Calculations on the Ge–Si₀.₅₃₁₂₅Ge₀.₄₀₆₂₅Sn₀.₀₆₂₅ heterointerface on Si₀.₂₅Ge₀.₇₅(001) with HSE06 + spin-orbit coupling (remark: the electron barrier from the first layer into the second missed its lab check) yield a CBM of Si₀.₅₃₁₂₅Ge₀.₄₀₆₂₅Sn₀.₀₆₂₅ relative to Ge of -0.176 eV. Calculations on the GaN–In₀.₂₅Al₀.₆₈₇₅Ga₀.₀₆₂₅N heterointerface on GaN(0001) with HSE06 + spin-orbit coupling (remark: the electron barrier from the first layer into the second missed its lab check) yield a CBM of In₀.₂₅Al₀.₆₈₇₅Ga₀.₀₆₂₅N relative to GaN of -0.043 eV. Calculations on Ge/Si0.78125Ge0.09375Sn0.125 on Ge0.96875Sn0.03125(001) with HSE06 + spin-orbit coupling (remark: the electron barrier from the first layer into the second missed its lab check) yield a CBM of Si₀.₇₈₁₂₅Ge₀.₀₉₃₇₅Sn₀.₁₂₅ relative to Ge of -0.363 eV. With HSE06 + spin-orbit coupling, we obtain for the Al₀.₇₅Ga₀.₂₅P₀.₆₈₇₅Sb₀.₃₁₂₅–AlSb₀.₁₈₇₅P₀.₈₁₂₅ heterointerface on GaAs(001) (remark: the electron barrier from the first layer into the second and hole barrier from the first layer into the second missed their lab checks) a CBM of AlSb0.1875P0.8125 relative to Al0.75Ga0.25P0.6875Sb0.3125 of -0.246 eV. Calculations on the In₀.₁₂₅Al₀.₆₈₇₅Ga₀.₁₈₇₅N–Al₀.₇₅In₀.₂₅N heterointerface on GaN(0001) with HSE06 + spin-orbit coupling yield a CBM of Al0.75In0.25N relative to In0.125Al0.6875Ga0.1875N of -0.354 eV and a computed band gap Eg of In₀.₁₂₅Al₀.₆₈₇₅Ga₀.₁₈₇₅N of 3.979 eV. Calculations on the Al₀.₇₅In₀.₂₅N–Ga₀.₆₈₇₅Al₀.₃₁₂₅N heterointerface on GaN(101̄0) with HSE06 + spin-orbit coupling (remark: the electron barrier from the first layer into the second missed its lab check) yield a CBM of Ga0.6875Al0.3125N relative to Al0.75In0.25N of 0.300 eV. With HSE06 + spin-orbit coupling, we obtain for the Ga₀.₇₅In₀.₂₅N–Al₀.₇₅In₀.₂₅N heterointerface on In₀.₃₁₂₅Ga₀.₆₈₇₅N(0001) (remark: the electron barrier from the first layer into the second missed its lab check) a CBM of Al0.75In0.25N relative to Ga0.75In0.25N of 0.682 eV. Calculations on the Si₀.₅₆₂₅Ge₀.₃₁₂₅Sn₀.₁₂₅–Ge heterointerface on Ge(001) with HSE06 + spin-orbit coupling (remark: the electron barrier from the first layer into the second missed its lab check) yield a CBM of Ge relative to Si₀.₅₆₂₅Ge₀.₃₁₂₅Sn₀.₁₂₅ of 0.162 eV. Calculations on the In₀.₃₁₂₅Al₀.₆₈₇₅As₀.₃₁₂₅P₀.₃₇₅Sb₀.₃₁₂₅–InP heterointerface on InP(001) with HSE06 + spin-orbit coupling (remark: the electron barrier from the first layer into the second and hole barrier from the first layer into the second missed their lab checks) yield a CBM of InP relative to In₀.₃₁₂₅Al₀.₆₈₇₅As₀.₃₁₂₅P₀.₃₇₅Sb₀.₃₁₂₅ of -0.618 eV. With HSE06 + spin-orbit coupling, we obtain for the Al₀.₆₈₇₅In₀.₃₁₂₅N–Ga₀.₉₃₇₅In₀.₀₆₂₅N heterointerface on GaN(101̄0) (remark: the electron barrier from the first layer into the second missed its lab check) a CBM of Ga0.9375In0.0625N relative to Al0.6875In0.3125N of 0.020 eV. Calculations on the Al₀.₇₅In₀.₂₅N–Ga₀.₆₂₅In₀.₃₇₅N heterointerface on ZnO(0001) with HSE06 + spin-orbit coupling (remark: the electron barrier from the first layer into the second missed its lab check) yield a CBM of Ga0.625In0.375N relative to Al0.75In0.25N of -0.942 eV. Calculations on the In₀.₁₂₅Al₀.₆₂₅Ga₀.₂₅As₀.₀₆₂₅P₀.₄₃₇₅Sb₀.₅–Al₀.₅In₀.₅As heterointerface on InP(001) with HSE06 + spin-orbit coupling (remark: the electron barrier from the first layer into the second and hole barrier from the first layer into the second missed their lab checks) yield a CBM of Al0.5In0.5As relative to In0.125Al0.625Ga0.25As0.0625P0.4375Sb0.5 of -0.397 eV.